[binary-encounter-Bethe (BEB) theory on Hartree-Fock orbitals with an ωB97M-V threshold] gaseous RuCpCl, name: chloro(cyclopentadienyl)ruthenium (remark: not checked against measurements; Hartree-Fock's electronic state may differ from DFT's): Maxwellian-averaged ionization rate coefficient at an electron temperature of 2 eV = 7.1e-16 m³/s, Maxwellian-averaged ionization rate coefficient at an electron temperature of 3 eV = 4.9e-15 m³/s, Maxwellian-averaged ionization rate coefficient at an electron temperature of 5 eV = 2.8e-14 m³/s, Maxwellian-averaged ionization rate coefficient at an electron temperature of 10 eV = 1.3e-13 m³/s
[binary-encounter-Bethe (BEB) theory on Hartree-Fock orbitals with an ωB97M-V threshold] gaseous HCl, name: hydrogen chloride (remark: not checked against measurements): Maxwellian-averaged ionization rate coefficient at an electron temperature of 2 eV = 4.9e-17 m³/s, Maxwellian-averaged ionization rate coefficient at an electron temperature of 3 eV = 5.5e-16 m³/s, Maxwellian-averaged ionization rate coefficient at an electron temperature of 5 eV = 4.4e-15 m³/s, Maxwellian-averaged ionization rate coefficient at an electron temperature of 10 eV = 2.5e-14 m³/s
[binary-encounter-Bethe (BEB) theory on Hartree-Fock orbitals with an ωB97M-V threshold] gaseous Cu(OAc)2, name: bis(acetato)copper (remark: not checked against measurements; its ionization threshold is unsure; Hartree-Fock's electronic state may differ from DFT's): Maxwellian-averaged ionization rate coefficient at an electron temperature of 2 eV = 1.1e-16 m³/s, Maxwellian-averaged ionization rate coefficient at an electron temperature of 3 eV = 1.3e-15 m³/s, Maxwellian-averaged ionization rate coefficient at an electron temperature of 5 eV = 1.1e-14 m³/s, Maxwellian-averaged ionization rate coefficient at an electron temperature of 10 eV = 7.7e-14 m³/s
[binary-encounter-Bethe (BEB) theory on Hartree-Fock orbitals with an ωB97M-V threshold] gaseous Ni(OH), name: hydroxonickel (remark: not checked against measurements; Hartree-Fock's electronic state may differ from DFT's): Maxwellian-averaged ionization rate coefficient at an electron temperature of 2 eV = 2.5e-16 m³/s, Maxwellian-averaged ionization rate coefficient at an electron temperature of 3 eV = 1.6e-15 m³/s, Maxwellian-averaged ionization rate coefficient at an electron temperature of 5 eV = 8.1e-15 m³/s, Maxwellian-averaged ionization rate coefficient at an electron temperature of 10 eV = 3.6e-14 m³/s
[binary-encounter-Bethe (BEB) theory on Hartree-Fock orbitals with an ωB97M-V threshold] gaseous Ta(NtBu)(NMe2)3, name: (tert-butylimido)tris(dimethylamido)tantalum (remark: not checked against measurements; Hartree-Fock's electronic state may differ from DFT's): Maxwellian-averaged ionization rate coefficient at an electron temperature of 2 eV = 1.3e-15 m³/s, Maxwellian-averaged ionization rate coefficient at an electron temperature of 3 eV = 8.6e-15 m³/s, Maxwellian-averaged ionization rate coefficient at an electron temperature of 5 eV = 5.2e-14 m³/s, Maxwellian-averaged ionization rate coefficient at an electron temperature of 10 eV = 2.7e-13 m³/s
[binary-encounter-Bethe (BEB) theory on Hartree-Fock orbitals with an ωB97M-V threshold] gaseous Zn(NH2), name: amidozinc (remark: not checked against measurements): Maxwellian-averaged ionization rate coefficient at an electron temperature of 2 eV = 4e-16 m³/s, Maxwellian-averaged ionization rate coefficient at an electron temperature of 3 eV = 2.3e-15 m³/s, Maxwellian-averaged ionization rate coefficient at an electron temperature of 5 eV = 1.1e-14 m³/s, Maxwellian-averaged ionization rate coefficient at an electron temperature of 10 eV = 4.7e-14 m³/s
[binary-encounter-Bethe (BEB) theory on Hartree-Fock orbitals with an ωB97M-V threshold] gaseous GaH3(PMe3), name: trihydrido(trimethylphosphine)gallium (remark: not checked against measurements): Maxwellian-averaged ionization rate coefficient at an electron temperature of 2 eV = 6.4e-16 m³/s, Maxwellian-averaged ionization rate coefficient at an electron temperature of 3 eV = 4.5e-15 m³/s, Maxwellian-averaged ionization rate coefficient at an electron temperature of 5 eV = 2.6e-14 m³/s, Maxwellian-averaged ionization rate coefficient at an electron temperature of 10 eV = 1.2e-13 m³/s
[binary-encounter-Bethe (BEB) theory on Hartree-Fock orbitals with an ωB97M-V threshold] gaseous Al(NCO)3, name: tris(isocyanato)aluminium (remark: not checked against measurements): Maxwellian-averaged ionization rate coefficient at an electron temperature of 2 eV = 1.2e-16 m³/s, Maxwellian-averaged ionization rate coefficient at an electron temperature of 3 eV = 1.3e-15 m³/s, Maxwellian-averaged ionization rate coefficient at an electron temperature of 5 eV = 1.1e-14 m³/s, Maxwellian-averaged ionization rate coefficient at an electron temperature of 10 eV = 7.1e-14 m³/s
[binary-encounter-Bethe (BEB) theory on Hartree-Fock orbitals with an ωB97M-V threshold] gaseous SnH2(CO), name: carbonyldihydridotin (remark: not checked against measurements): Maxwellian-averaged ionization rate coefficient at an electron temperature of 2 eV = 5.9e-16 m³/s, Maxwellian-averaged ionization rate coefficient at an electron temperature of 3 eV = 3.5e-15 m³/s, Maxwellian-averaged ionization rate coefficient at an electron temperature of 5 eV = 1.7e-14 m³/s, Maxwellian-averaged ionization rate coefficient at an electron temperature of 10 eV = 7e-14 m³/s
[binary-encounter-Bethe (BEB) theory on Hartree-Fock orbitals with an ωB97M-V threshold] gaseous ZrCp(OH), name: (cyclopentadienyl)(hydroxo)zirconium (remark: not checked against measurements; Hartree-Fock's electronic state may differ from DFT's): Maxwellian-averaged ionization rate coefficient at an electron temperature of 2 eV = 2.3e-15 m³/s, Maxwellian-averaged ionization rate coefficient at an electron temperature of 3 eV = 9.9e-15 m³/s, Maxwellian-averaged ionization rate coefficient at an electron temperature of 5 eV = 4e-14 m³/s, Maxwellian-averaged ionization rate coefficient at an electron temperature of 10 eV = 1.5e-13 m³/s
[binary-encounter-Bethe (BEB) theory on Hartree-Fock orbitals with an ωB97M-V threshold] gaseous Sb(CF3), name: (trifluoromethyl)antimony (remark: not checked against measurements): Maxwellian-averaged ionization rate coefficient at an electron temperature of 2 eV = 4e-16 m³/s, Maxwellian-averaged ionization rate coefficient at an electron temperature of 3 eV = 2.5e-15 m³/s, Maxwellian-averaged ionization rate coefficient at an electron temperature of 5 eV = 1.3e-14 m³/s, Maxwellian-averaged ionization rate coefficient at an electron temperature of 10 eV = 5.8e-14 m³/s
[binary-encounter-Bethe (BEB) theory on Hartree-Fock orbitals with an ωB97M-V threshold] gaseous PH2(NHtBu), name: (tert-butylamino)phosphine (remark: not checked against measurements): Maxwellian-averaged ionization rate coefficient at an electron temperature of 2 eV = 4.7e-16 m³/s, Maxwellian-averaged ionization rate coefficient at an electron temperature of 3 eV = 3.5e-15 m³/s, Maxwellian-averaged ionization rate coefficient at an electron temperature of 5 eV = 2.2e-14 m³/s, Maxwellian-averaged ionization rate coefficient at an electron temperature of 10 eV = 1.2e-13 m³/s
[binary-encounter-Bethe (BEB) theory on Hartree-Fock orbitals with an ωB97M-V threshold] gaseous NCl2, name: nitrogen dichloride (remark: not checked against measurements): Maxwellian-averaged ionization rate coefficient at an electron temperature of 2 eV = 1.1e-16 m³/s, Maxwellian-averaged ionization rate coefficient at an electron temperature of 3 eV = 1.1e-15 m³/s, Maxwellian-averaged ionization rate coefficient at an electron temperature of 5 eV = 8.3e-15 m³/s, Maxwellian-averaged ionization rate coefficient at an electron temperature of 10 eV = 4.8e-14 m³/s
[binary-encounter-Bethe (BEB) theory on Hartree-Fock orbitals with an ωB97M-V threshold] gaseous TiCl3(OAc), name: (acetato)trichlorotitanium (remark: not checked against measurements; Hartree-Fock's electronic state may differ from DFT's): Maxwellian-averaged ionization rate coefficient at an electron temperature of 2 eV = 1.9e-16 m³/s, Maxwellian-averaged ionization rate coefficient at an electron temperature of 3 eV = 2.1e-15 m³/s, Maxwellian-averaged ionization rate coefficient at an electron temperature of 5 eV = 1.7e-14 m³/s, Maxwellian-averaged ionization rate coefficient at an electron temperature of 10 eV = 1.1e-13 m³/s
[binary-encounter-Bethe (BEB) theory on Hartree-Fock orbitals with an ωB97M-V threshold] gaseous Li(MeCp), name: (methylcyclopentadienyl)lithium (remark: not checked against measurements): Maxwellian-averaged ionization rate coefficient at an electron temperature of 2 eV = 1.2e-15 m³/s, Maxwellian-averaged ionization rate coefficient at an electron temperature of 3 eV = 6.4e-15 m³/s, Maxwellian-averaged ionization rate coefficient at an electron temperature of 5 eV = 3e-14 m³/s, Maxwellian-averaged ionization rate coefficient at an electron temperature of 10 eV = 1.3e-13 m³/s
[binary-encounter-Bethe (BEB) theory on Hartree-Fock orbitals with an ωB97M-V threshold] gaseous SiBr, name: bromosilylidyne radical (remark: not checked against measurements): Maxwellian-averaged ionization rate coefficient at an electron temperature of 2 eV = 7.7e-16 m³/s, Maxwellian-averaged ionization rate coefficient at an electron temperature of 3 eV = 4.1e-15 m³/s, Maxwellian-averaged ionization rate coefficient at an electron temperature of 5 eV = 1.9e-14 m³/s, Maxwellian-averaged ionization rate coefficient at an electron temperature of 10 eV = 7.7e-14 m³/s